antiferrodistortive SrTiO3, Cu at the Ti position, charge -1, spin 1, about C1 symmetry, nucleus: Cu with 6 O at 1.97 to 2.00 Å, part of the defect and with the most spin / PBEsol on HSE06 geometries (remark: transition-metal guests' couplings missed their lab check; much of the isotropic part may be the PAW potential's error; some of the distortion may be the host's own; the orbital term is left out, and may be large) / A_iso(⁶³Cu) -173 MHz
HfZrO4 (Pc), Cu at the Hf position, polar orthorhombic phase, Hf and Zr in alternate (001) planes, charge -2, spin 1/2, about C1 symmetry, nucleus: Cu with 5 O at 1.99 to 2.21 Å, part of the defect and with the most spin / PBEsol on HSE06 geometries (remark: transition-metal guests' couplings missed their lab check; much of the isotropic part may be the PAW potential's error; the orbital term is left out, and may be large) / A_iso(⁶³Cu) -212 MHz